crystal  symmetry  method  remark  result  expt.
hexagonal InGaO3  P63/mmc  hybrid DFT (HSE06)  -  calculated least direct gap 3.51 eV; calculated band gap with spin-orbit coupling 3.28 eV  InGaO3 (β-Ga2O3 type, C2/m): band gap = 3.3 eV (approximate)
NiC6N2H4Br2  Pmc21  hybrid DFT (HSE06)  -  calculated least direct gap 3.18 eV  -
BaCa₂MnSe₄  Cmcm  r²SCAN+rVV10  -  calculated least direct gap 1.97 eV  -
MgIn₂Te₂Se₂  C2  GW (G₀W₀@r²SCAN)  -  calculated least direct gap 2.31 eV; quasiparticle weight at valence top 0.77; quasiparticle weight at conduction bottom 0.79; calculated band gap with spin-orbit coupling 2.17 eV; calculated least direct gap with spin-orbit coupling 2.17 eV  -
C5H7N3O4  P-1  hybrid DFT (HSE06)  -  calculated least direct gap 4.47 eV; calculated band gap with spin-orbit coupling 4.45 eV  -
LiCaBiCl₆  P-31c  hybrid DFT (HSE06)  -  calculated least direct gap 5.06 eV; calculated band gap with spin-orbit coupling 3.89 eV; calculated least direct gap with spin-orbit coupling 3.92 eV  -
TlCr₃S₅  C2/m  hybrid DFT (HSE06)  -  calculated least direct gap 2.03 eV; calculated band gap with spin-orbit coupling 1.58 eV  -
Ba4TeSe3  I4/mmm  r²SCAN+rVV10  -  calculated least direct gap 2.15 eV; calculated band gap with spin-orbit coupling 1.96 eV  -
YAg3Co4O12  Im-3  hybrid DFT (HSE06)  -  calculated least direct gap 2.63 eV; calculated band gap with spin-orbit coupling 2.59 eV  -
HoErO₂Se  P2₁/m  hybrid DFT (HSE06)  4f levels left out  calculated least direct gap 3.82 eV  -
CsCaPuBr₆  P-31c  hybrid DFT (HSE06)  -  calculated least direct gap 3.56 eV  -
InGaI₂  R-3m  hybrid DFT (HSE06)  -  calculated least direct gap 1.63 eV; calculated band gap with spin-orbit coupling 1.51 eV; calculated least direct gap with spin-orbit coupling 1.57 eV  -
Cs₃PaPu₃Se₈  R-3m  hybrid DFT (HSE06)  -  calculated least direct gap 1.84 eV  -
Y₃IrO₆  R-3  GW (G₀W₀@r²SCAN)  -  calculated least direct gap 4.05 eV; quasiparticle weight at valence top 0.76; quasiparticle weight at conduction bottom 0.79; calculated band gap with spin-orbit coupling 3.85 eV; calculated least direct gap with spin-orbit coupling 3.85 eV  -
CuRhF₆  P-31c  hybrid DFT (HSE06)  -  calculated least direct gap 1.12 eV  -
K3Pm2TbS6  C2/m  hybrid DFT (HSE06)  4f levels left out  calculated least direct gap 3.51 eV  -
Pa₂NpO₇  R-3m  hybrid DFT (HSE06)  -  calculated least direct gap 3.18 eV  -
LaF3  P63cm  hybrid DFT (HSE06)  -  calculated least direct gap 9.78 eV; calculated band gap with spin-orbit coupling 9.69 eV; calculated least direct gap with spin-orbit coupling 9.69 eV  LaF3 (P-3c1): band gap = 9.7 eV
AlSCl  C2/m  r²SCAN+rVV10  -  calculated least direct gap 4.41 eV  -
BaPaPO₂  P4mm  hybrid DFT (HSE06)  -  calculated least direct gap 2.31 eV; calculated band gap with spin-orbit coupling 1.58 eV; calculated least direct gap with spin-orbit coupling 2.08 eV  -
AgFeF₅  C2/c  hybrid DFT (HSE06)  -  calculated least direct gap 3.01 eV  -
AmGeF7  P21  hybrid DFT (HSE06)  -  calculated least direct gap 3.66 eV  -
BaW₂O₆  C2/m  hybrid DFT (HSE06)  -  calculated least direct gap 1.92 eV  -
Sr₂BiAuO₆  C2/m  hybrid DFT (HSE06)  -  calculated least direct gap 3.08 eV; calculated band gap with spin-orbit coupling 2.90 eV; calculated least direct gap with spin-orbit coupling 3.07 eV  -